DFT results

| Compound | Space group | Case | Theory | Remark | Result |
|---|---|---|---|---|---|
| BaCu₂O₂ (barium copper oxide) | I4₁/amd, no. 141 | +3% biaxial strain in the (110) plane | HSE06 | - | perpendicular strain ε⊥ along the (110) normal -3.692 % |
| Ba₂GaNbO₆ (barium gallium niobium oxide) | Fm-3m, no. 225 | - | MACE-MPA-0+D3(BJ) (machine-learned potential) | without LO-TO splitting | maximum zone-center phonon frequency (no LO-TO splitting) 754 1/cm |
| NbSn₂Se₂S₄ | C2/m, no. 12 | +0.75% biaxial strain in the (001) plane | rVV10 | - | electronic density of states near the Fermi level (within about 0.2 eV) 0.332 states/eV per atom; elastic strain energy 0.707 meV atom⁻¹; average in-plane normal stress (+ tensile, − compressive) 0.617 GPa |
| YLu2Sc3Pd6 | Immm | - | r²SCAN | - | average volume per atom 19.2 Å³/atom |